adsorbed HCOOH → adsorbed HCOO + adsorbed H on Rh(111) bearing 2.5 Me-amd ligands per nm², 1.57 nm² cell, Me-amd: N,N'-dimethylacetamidinate by r2SCAN+rVV10//rev-vdW-DF2 (remark: the same calculation in rev-vdW-DF2 missed its lab check on clean surfaces' barriers; the slab's lower magnetic state isn't used) => barrier height from the adsorbed reactant to the transition state 0.33 eV, reverse reaction barrier with respect to separately adsorbed products 1.17 eV
W (Pm-3n), Sc migration by the vacancy mechanism, on W's site, paired with a vacancy of W by optB86b-vdW on r2SCAN geometries (remark: the same calculation in r2SCAN missed its lab check on differences between solutes) => activation energy of diffusion with equilibrium vacancies 6.38 eV, E_a for diffusion at constant c_v 2.77 eV
the aqueous cleavage of the Si-C bond of Si(OSiH3)2(OH)-CH3 (a cluster model of a low-k organosilicate) by NH2O⁻, 3 further explicit waters, etchant at 1 mol/L, associative path by PBE0-D3(BJ)/SMD//B3LYP-D4 (remark: this method missed its lab check; the change with temperature is unreliable; B3LYP-D4 and ωB97M-V disagree, so the saddle may be misplaced) => base-10 logarithm of the per-bond Eyring rate in s⁻¹ at 80 °C and an etchant concentration of 1 mol L⁻¹ -10.0
a-InGaZnO (In:Ga:Zn = 2:1:2), O atom (of a hydroxyl; neighbours Zn at 1.96 Å (which has 4 O), Zn at 1.96 Å (4 O), Zn at 2.19 Å (5 O); H at 0.978 Å; 0.98 Å from the defect) at interstitial H (charge +1; as a hydroxyl; nearest metals Zn at 2.4 Å, Zn at 2.5 Å, Zn at 2.5 Å, In at 2.6 Å and In at 3.0 Å), 1 eV broadening, energy scale calibrated to ZnO's measured peak by r2SCAN with half a core hole (remark: not checked against measurements; a learned potential made the glass; includes a lasting rearrangement of the glass) => O K-edge XAS peak cross-section (1st of 3 peaks) 1.28 Mb, cross section at the 2nd of 3 maxima in the O K-edge NEXAFS 1.49 Mb, peak absorption cross section σ_peak at the oxygen K edge (3rd peak out of 3) 0.64 Mb
NiAl (Pm-3m), randomly placed Cu atoms on Ni sites, 11.8 per 100 lattice sites, or 24% of the Ni sites by DFT (PBEsol) => N(E_F) 0.30 states/(eV atom)
pristine Si-O bond near the interface of HfO2/SiO2 on Si-lattice-strained Si0.75Ge0.25(001), 1.7 Å into the amorphous SiO2 from interface 1, the upper (001) face of Si0.75Ge0.25 against SiO2, total charge 0, reaction: among the atoms of Si-O + H2O, a step that breaks Hf-O and O-H and forms O-H and Si-O by HSE06 hybrid DFT (remark: one path at one site in one model; an end point may not be fully relaxed; not checked against measurements) => relative energy of the initial state (zero: separated neutral site and H2O gas molecule) -1.46 eV, energy change from the isolated neutral site and gaseous H2O to the final state 0.95 eV
Sc,W co-doped antipolar orthorhombic Pbca Hf0.5Zr0.5O2 with 12.5% Sc and 6.25% W on the cation sites, stress-free, one quasi-random Hf13Zr13Sc4W2O64 cell by DFT-LDA (remark: not checked against measurements) => total energy difference with respect to the polar Pca2_1 polymorph -10.7 meV per formula unit
β-ZrF4(100) with one extra ZrF4 unit, reaction Zr* + 4 F* + HCOOH(g) → ZrF3(HCOO)(g) + HF(g) at the added Zr atom (originally bonded to 6 F), 1.54 nm² cell by RPBE//r2SCAN+rVV10 (remark: r2SCAN+rVV10 missed its lab check on which materials etch) => overall ΔE per removed atom 0.23 eV
Sr/Ge co-substituted AlN in the layered hexagonal phase, kept flat, with cation-site fractions of 8.33% and 8.33%, respectively, stress-free, one quasi-random Al40Sr4Ge4N48 cell by DFT-LDA (remark: not checked against measurements) => unit-cell parameter a 3.360 Å, c-axis length 4.243 Å
ordered In0.5Al0.5P (P-4m2, tetragonal), Ti interstitial by G0W0@r2SCAN + r2SCAN relaxation energies (remark: a lower state may be missing; less sure for a partly filled d or f shell; a charge may not be stable; an unsure finite-size correction; not converged with the cell's size; not checked against measurements) => (3+/4+) defect level above the top of the valence band 0.26 eV
β-Si3N4(0001) with 6.0 NH2 and 6.0 NH per nm², etch step (*N)2(*NH)Si(OH) + H2O(g) + NH3(g) → (*N)2Si(OH)2···*NH2 + NH3(g) (H2O adding across the Si-N back bond (to *NH), with NH3 as the proton's relay), 1.50 nm² cell by RPBE//r2SCAN+rVV10 (remark: r2SCAN+rVV10 missed its lab check on barriers; a higher saddle may lie on the way; a lower path may exist; the saddle covers only a later part of the step; the saddle covers only part of the step) => ΔE‡_rev (adsorbed products → TS) 1.22 eV
amorphous Ga-Zn oxide (Ga:Zn = 2:1), O atom (neighbours Ga at 1.86 Å (which has 4 O), Zn at 2.01 Å (4 O), Zn at 2.06 Å (4 O), Zn at 2.15 Å (4 O); 2.42 Å from the defect) at an O vacancy (charge +2; the missing O was bonded to 2 Ga and 1 Zn; nearest metals Zn at 1.9 Å, Ga at 2.5 Å, Ga at 2.8 Å, Ga at 2.8 Å and Ga at 3.2 Å), 1 eV broadening, energy scale calibrated to ZnO's measured peak by r2SCAN with a full core hole (remark: such values missed their lab check; a learned potential made the glass) => photon energy at which the O K-edge absorption cross section first reaches 0.25 Mb 532.59 eV, O K-edge absorption centroid position in the 528–548 eV window 538.41 eV, O K-edge NEXAFS peak position (1st of 3) 534.1 eV, O K-edge absorption peak energy (2nd of 3 peaks) 536.7 eV, photon energy at the 3rd of 3 O K-edge absorption maxima 540.8 eV
elemental silicon, complex of substitutional S and substitutional As, in its lowest form at each charge by HSE06 hybrid DFT => ΔV_rel (q = +1, E_F = E_V) 3.5 Å³, ΔV_rel (q = +1, E_F = E_C) 0.6 Å³, ∂E^f/∂ε_biax, (001) plane, tensile ε > 0, q = +1, E_F = VBM -27 meV/%, strain derivative of the defect formation energy for uniaxial stress along [110] (tensile strain positive), charge state +1, E_F at the VBM, minimum over defect orientations -72 meV/%, upper limit over orientations of the formation energy vs. tensile strain slope, uniaxial stress along [110], charge +1, Fermi energy at the valence band edge 47 meV/%
amorphous Ga-Zn oxide (Ga:Zn = 5:1), Ga atom (bonded to 4 O; 3.94 Å from the defect) at an O vacancy (charge +2; the missing O was bonded to 3 Ga; nearest metals Ga at 1.9 Å, Ga at 2.2 Å, Ga at 2.3 Å, Ga at 3.0 Å and Ga at 3.5 Å) by LAK on r2SCAN geometries (remark: such values missed their lab check; a learned potential made the glass; the sign means little, as η is near 1) => ⁷¹Ga quadrupolar coupling constant C_Q 16.6 MHz
aluminium phosphide (F-43m, cubic), Al-site Zn in the core of the 30° Al-core Shockley partial, Burgers vector 1/6⟨112⟩, line along ⟨110⟩, glide plane (111), core structure: glide set, with its core atoms paired along the line, one defect per 15.5 Å of line by r2SCAN meta-GGA (remark: this method missed its lab check in Si; includes the potential of a charged line, which depends on the cell) => binding energy to the dislocation (positive = attractive) at a Fermi level 1.04 eV above the VBM 1.13 eV, binding energy to the dislocation (positive = attractive) at a Fermi level 1.85 eV above the VBM -0.04 eV
reaction AlH(CH3)2* → AlH(CH3)* + CH3* on the Al/Rh termination of RhAl(110) precovered by F at 11.9 per nm², 1.01 nm² cell by harmonic transition-state theory on r2SCAN+rVV10//rev-vdW-DF2 (remark: the same calculation in rev-vdW-DF2 missed its lab check on clean surfaces' barriers; the layer has a lower arrangement that the search missed; the surface itself rearranges; may include a further rebuilding of the surface; may be too fast, as any rise to the separated fragments isn't counted) => log10 of the reactive sticking coefficient at 300 °C, neglecting site blocking by the layer 0.0